When Fr2S2 (space group Immm) is calculated with r2SCAN+rVV10, the vibrational free energy (50 K) is 18 meV/atom, the vibrational free energy (100 K) is 7 meV/atom, the vibrational free energy (200 K) is -29 meV/atom, the vibrational free energy (298 K) is -77 meV/atom, the vibrational free energy (600 K) is -266 meV/atom and the vibrational free energy (1000 K) is -576 meV/atom.

We ran DFT (r2SCAN) on AgCuCdSiS4 (space group I-4) and found that its vibrational free energy (50 K) is 39 meV/atom, its vibrational free energy (100 K) is 35 meV/atom, its vibrational free energy (200 K) is 15 meV/atom, its vibrational free energy (298 K) is -13 meV/atom, its vibrational free energy (600 K) is -143 meV/atom and its vibrational free energy (1000 K) is -373 meV/atom.

We ran DFT (r2SCAN) on Zn2InGaO5 (space group P6_3/mmc) and found that its vibrational free energy (50 K) is 63 meV/atom, its vibrational free energy (100 K) is 61 meV/atom, its vibrational free energy (200 K) is 52 meV/atom, its vibrational free energy (298 K) is 35 meV/atom, its vibrational free energy (600 K) is -53 meV/atom and its vibrational free energy (1000 K) is -227 meV/atom.

When MoTeS (space group R3m) is calculated with r2SCAN+rVV10, the vibrational free energy (50 K) is 40 meV/atom, the vibrational free energy (100 K) is 38 meV/atom, the vibrational free energy (200 K) is 23 meV/atom, the vibrational free energy (298 K) is -2 meV/atom, the vibrational free energy (600 K) is -118 meV/atom and the vibrational free energy (1000 K) is -331 meV/atom.

When LaMnSbO6 (space group P312) is calculated with r2SCAN+U, the vibrational free energy (50 K) is 70 meV/atom, the vibrational free energy (100 K) is 69 meV/atom, the vibrational free energy (200 K) is 60 meV/atom, the vibrational free energy (298 K) is 44 meV/atom, the vibrational free energy (600 K) is -39 meV/atom and the vibrational free energy (1000 K) is -204 meV/atom.

We ran DFT (r2SCAN) on LiDyS2 (space group R-3m) and found that its vibrational free energy (50 K) is 35 meV/atom, its vibrational free energy (100 K) is 32 meV/atom, its vibrational free energy (200 K) is 15 meV/atom, its vibrational free energy (298 K) is -12 meV/atom, its vibrational free energy (600 K) is -137 meV/atom and its vibrational free energy (1000 K) is -362 meV/atom.

We ran DFT (r2SCAN) on MnFe7 (space group I4/mmm) and found that its vibrational free energy (50 K) is 37 meV/atom, its vibrational free energy (100 K) is 35 meV/atom, its vibrational free energy (200 K) is 21 meV/atom, its vibrational free energy (298 K) is -3 meV/atom, its vibrational free energy (600 K) is -120 meV/atom and its vibrational free energy (1000 K) is -334 meV/atom.

When CmTeCl (space group P4/nmm) is calculated with r2SCAN+rVV10, the vibrational free energy (50 K) is 22 meV/atom, the vibrational free energy (100 K) is 16 meV/atom, the vibrational free energy (200 K) is -10 meV/atom, the vibrational free energy (298 K) is -48 meV/atom, the vibrational free energy (600 K) is -207 meV/atom and the vibrational free energy (1000 K) is -478 meV/atom.

When RbPbI3 (space group Pnma) is calculated with r2SCAN+rVV10, the vibrational free energy (50 K) is 8 meV/atom, the vibrational free energy (100 K) is -4 meV/atom, the vibrational free energy (200 K) is -46 meV/atom, the vibrational free energy (298 K) is -100 meV/atom, the vibrational free energy (600 K) is -310 meV/atom and the vibrational free energy (1000 K) is -649 meV/atom.

We ran r2SCAN+rVV10 on Y3Ag4InS8 (space group R-3m) and found that its vibrational free energy (50 K) is 27 meV/atom, its vibrational free energy (100 K) is 21 meV/atom, its vibrational free energy (200 K) is -3 meV/atom, its vibrational free energy (298 K) is -39 meV/atom, its vibrational free energy (600 K) is -190 meV/atom and its vibrational free energy (1000 K) is -449 meV/atom.

When manganese cordierite Mn2Al4Si5O18 is calculated with r2SCAN+U, the vibrational free energy (50 K) is 94 meV/atom, the vibrational free energy (100 K) is 92 meV/atom, the vibrational free energy (200 K) is 86 meV/atom, the vibrational free energy (298 K) is 73 meV/atom, the vibrational free energy (600 K) is 4 meV/atom and the vibrational free energy (1000 K) is -139 meV/atom.

We ran r2SCAN+U on wurtzite CoO (space group P63mc) and found that its vibrational free energy (50 K) is 59 meV/atom, its vibrational free energy (100 K) is 57 meV/atom, its vibrational free energy (200 K) is 47 meV/atom, its vibrational free energy (298 K) is 28 meV/atom, its vibrational free energy (600 K) is -66 meV/atom and its vibrational free energy (1000 K) is -248 meV/atom.

We ran DFT (r2SCAN) on Ca4RuO6 (space group R-3c) and found that its vibrational free energy (50 K) is 59 meV/atom, its vibrational free energy (100 K) is 57 meV/atom, its vibrational free energy (200 K) is 49 meV/atom, its vibrational free energy (298 K) is 32 meV/atom, its vibrational free energy (600 K) is -57 meV/atom and its vibrational free energy (1000 K) is -233 meV/atom.

When SrYCuS3 (space group P2_1/m) is calculated with DFT (r2SCAN), the vibrational free energy (50 K) is 33 meV/atom, the vibrational free energy (100 K) is 29 meV/atom, the vibrational free energy (200 K) is 11 meV/atom, the vibrational free energy (298 K) is -17 meV/atom, the vibrational free energy (600 K) is -148 meV/atom and the vibrational free energy (1000 K) is -380 meV/atom.

We ran r2SCAN+rVV10 on K2Cd2OSe2 (space group C2/m) and found that its vibrational free energy (50 K) is 25 meV/atom, its vibrational free energy (100 K) is 19 meV/atom, its vibrational free energy (200 K) is -6 meV/atom, its vibrational free energy (298 K) is -42 meV/atom, its vibrational free energy (600 K) is -196 meV/atom and its vibrational free energy (1000 K) is -460 meV/atom.

When ScOF (space group P2_1/c) is calculated with DFT (r2SCAN), the vibrational free energy (50 K) is 62 meV/atom, the vibrational free energy (100 K) is 61 meV/atom, the vibrational free energy (200 K) is 53 meV/atom, the vibrational free energy (298 K) is 36 meV/atom, the vibrational free energy (600 K) is -50 meV/atom and the vibrational free energy (1000 K) is -221 meV/atom.

When chalcopyrite ZnSnN2 (space group I-42d) is calculated with DFT (r2SCAN), the vibrational free energy (50 K) is 66 meV/atom, the vibrational free energy (100 K) is 65 meV/atom, the vibrational free energy (200 K) is 54 meV/atom, the vibrational free energy (298 K) is 37 meV/atom, the vibrational free energy (600 K) is -52 meV/atom and the vibrational free energy (1000 K) is -226 meV/atom.

When Tl3BS3 (space group P2_1/m) is calculated with DFT (r2SCAN), the vibrational free energy (50 K) is 33 meV/atom, the vibrational free energy (100 K) is 23 meV/atom, the vibrational free energy (200 K) is -9 meV/atom, the vibrational free energy (298 K) is -50 meV/atom, the vibrational free energy (600 K) is -219 meV/atom and the vibrational free energy (1000 K) is -501 meV/atom.

We ran DFT (r2SCAN) on CdZnO2 (space group Pmn21) and found that its vibrational free energy (50 K) is 52 meV/atom, its vibrational free energy (100 K) is 49 meV/atom, its vibrational free energy (200 K) is 35 meV/atom, its vibrational free energy (298 K) is 12 meV/atom, its vibrational free energy (600 K) is -96 meV/atom and its vibrational free energy (1000 K) is -297 meV/atom.

We ran DFT (r2SCAN) on Ni3B (space group Pnma) and found that its vibrational free energy (50 K) is 53 meV/atom, its vibrational free energy (100 K) is 52 meV/atom, its vibrational free energy (200 K) is 41 meV/atom, its vibrational free energy (298 K) is 22 meV/atom, its vibrational free energy (600 K) is -76 meV/atom and its vibrational free energy (1000 K) is -262 meV/atom.

When Ba2AgPtO6 (space group I4/m) is calculated with DFT (r2SCAN), the vibrational free energy (50 K) is 46 meV/atom, the vibrational free energy (100 K) is 43 meV/atom, the vibrational free energy (200 K) is 27 meV/atom, the vibrational free energy (298 K) is 2 meV/atom, the vibrational free energy (600 K) is -114 meV/atom and the vibrational free energy (1000 K) is -325 meV/atom.

When ZrPdSn (space group F-43m) is calculated with DFT (r2SCAN), the vibrational free energy (50 K) is 28 meV/atom, the vibrational free energy (100 K) is 24 meV/atom, the vibrational free energy (200 K) is 5 meV/atom, the vibrational free energy (298 K) is -26 meV/atom, the vibrational free energy (600 K) is -163 meV/atom and the vibrational free energy (1000 K) is -405 meV/atom.

When SnCl2·2H2O (space group P2_1/c) is calculated with r2SCAN+rVV10, the vibrational free energy (50 K) is 162 meV/atom, the vibrational free energy (100 K) is 160 meV/atom, the vibrational free energy (200 K) is 147 meV/atom, the vibrational free energy (298 K) is 129 meV/atom, the vibrational free energy (600 K) is 43 meV/atom and the vibrational free energy (1000 K) is -115 meV/atom.

When ordered SrZr0.75Ti0.25O3 (space group P-1) is calculated with DFT (r2SCAN), the vibrational free energy (50 K) is 56 meV/atom, the vibrational free energy (100 K) is 54 meV/atom, the vibrational free energy (200 K) is 42 meV/atom, the vibrational free energy (298 K) is 22 meV/atom, the vibrational free energy (600 K) is -77 meV/atom and the vibrational free energy (1000 K) is -265 meV/atom.